{"compound": "amorphous InGaZnO4 of low density (5.53 g/cm³)", "system": "O atom (bonded to 3 In and 1 Zn at 1.95 to 2.30 Å), defect-free, quenched sample 1", "method": "HSE06 on r2SCAN geometries", "remark": "such values missed their lab check; a learned potential made the glass", "¹⁷O quadrupolar coupling constant C_Q [MHz]": 3.14}